DFT results

- α-quartz silica, (C_Si–Cu_i) defect complex, charge 0, spin 1/2, about C2 symmetry, nucleus: Cu with 2 O at 1.78 Å and 1 C at 1.91 Å, part of the defect and with the most spin: HSE06 (remark: transition-metal guests' couplings missed their lab check; much of the isotropic part may be the PAW potential's error; the orbital term is left out, and may be large) ⁶³Cu isotropic hyperfine constant -216 MHz